Calculated properties

WC gives AsBrCa2 in R-3m a hole mass (harmonic mean over directions) of 0.545 m_e.
rSCAN predicts that hexagonal Na3Sb (-1% biaxial strain parallel to (0001)) has a hole mass (harmonic mean over directions) of 0.320 m_e, an energy relative to the unstrained cell of 1.129 meV/atom and a mean in-plane stress, positive in tension of -0.615 GPa.
PBE+D3 gives GaAlN2 in P3m1 (+1% biaxial strain in the (11-20) plane) a hole mass (harmonic mean over directions) of 0.579 m_e, an energy relative to the unstrained cell of 2.617 meV/atom and a mean in-plane stress, positive in tension of 3.904 GPa.
LDA predicts that T2-Al2C2Mg in P-3m1 has a hole mass (harmonic mean over directions) of 0.622 m_e.
LDA gives Mg3HgSe4 in P-43m a hole mass (harmonic mean over directions) of 0.349 m_e.
PBEsol predicts that rock-salt RbF in Fm-3m (remark: doubtful) has a hole mass (harmonic mean over directions) of 2.732 m_e.
PBE predicts that rhombohedral GeSe (remark: doubtful: the gap is so narrow that the bands may be inverted) has a hole mass (harmonic mean over directions) of 0.236 m_e.
LDA predicts that KTe2Y in R-3m has a hole mass (harmonic mean over directions) of 0.298 m_e.
vdW-DF-cx predicts that C2GeSi in P-4m2 (+1% axial strain along [001] at fixed cross-section) has a hole mass (harmonic mean over directions) of 0.403 m_e, an energy relative to the unstrained cell of 1.182 meV/atom and a uniaxial stress, positive in tension of 3.389 GPa.
r2SCAN gives ilmenite-type MgO3Sn a hole mass (harmonic mean over directions) of 1.807 m_e.
PBEsol gives AlInP2 in P3m1 ((0001)-plane biaxial strain: +1.6%, cell clamped out of plane) a hole mass (harmonic mean over directions) of 0.283 m_e, an energy relative to the unstrained cell of 6.396 meV/atom and a mean in-plane stress, positive in tension of 2.721 GPa.
PBEsol predicts that AlN2Y in P3m1 has a hole mass (harmonic mean over directions) of 1.946 m_e, a shear modulus (Hill average) of 42.28 GPa, a Young's modulus (Hill average) of 115.1 GPa, an elastic constant C11 of 199.6 GPa and an elastic constant C12 of 93.26 GPa.
RPBE+D3 predicts that zinc-blende GaP in F-43m has a hole mass (harmonic mean over directions) of 0.206 m_e. Measurements on GaP (F-43m) find a hole mass of 0.67 m_e (300 K).
RPBE gives ScInN2 in P3m1 (remark: doubtful) a hole mass (harmonic mean over directions) of 0.543 m_e.
PBEsol predicts that MgO2Zn in P-6m2 (-3% biaxial strain parallel to (0001)) has a hole mass (harmonic mean over directions) of 1.000 m_e, a shear modulus (Hill average) of 47.00 GPa, a Young's modulus (Hill average) of 128.4 GPa, an elastic constant C11 of 251.9 GPa and an elastic constant C12 of 205.5 GPa.
PBE+D3(BJ) gives BeTe in F-43m (+1% uniaxial strain along [111]) a hole mass (harmonic mean over directions) of 0.270 m_e.
PBEsol gives macedonite (O3PbTi) a hole mass (harmonic mean over directions) of 0.479 m_e.
PBEsol predicts that B3InN4 in P-43m (+0.75% biaxial strain parallel to (001)) has a hole mass (harmonic mean over directions) of 1.056 m_e, a shear modulus (Hill average) of 147.7 GPa, a Young's modulus (Hill average) of 374.3 GPa, an energy relative to the unstrained cell of 1.230 meV/atom and a mean in-plane stress, positive in tension of 3.612 GPa.
PBEsol gives Rb4Br3Cl in Pm-3m a hole mass (harmonic mean over directions) of 1.366 m_e, a shear modulus (Hill average) of 7.24 GPa, a Young's modulus (Hill average) of 18.62 GPa, a highest zone-centre vibration of the computed cell of 97.65 cm⁻¹, an energy of mixing from RbCl and RbBr in the Fm-3m structure of 5.968 meV/atom and a Poisson's ratio (Hill average) of 0.286.
PBE gives zinc-blende SZn a hole mass (harmonic mean over directions) of 0.364 m_e. Measurements on it find a hole mass of 0.59 m_e (zincblende, 300 K).
WC gives Cd2SSe in P-4m2 (-2.4% biaxial strain in the (001) plane, other dimensions held) a hole mass (harmonic mean over directions) of 0.184 m_e.
PBEsol gives ZB InP (+2.4% axial strain along [110] at fixed cross-section) a hole mass (harmonic mean over directions) of 0.090 m_e, an energy relative to the unstrained cell of 4.849 meV/atom and a uniaxial stress, positive in tension of 2.668 GPa. In the lab, unstrained InP (F-43m) shows a hole mass of 0.6 m_e (300 K).
PBE predicts that zinc-blende TeZn (uniaxial strain ∥ [111]: +3%) has a hole mass (harmonic mean over directions) of 0.192 m_e. In the lab, unstrained TeZn (F-43m) shows a hole mass of 0.65 m_e (298 K).
LDA predicts that NaInO2 in R-3m (remark: doubtful) has a hole mass (harmonic mean over directions) of 1.420 m_e.